DFT results

Fe₃Ni₄Al in I4/mmm, tetragonal | PBEsol with spin-orbit coupling, self-consistent | self-consistent anisotropy constant K in PBEsol -0.14 MJ/m³ | self-consistent anisotropy energy per magnetic atom in PBEsol -0.012 meV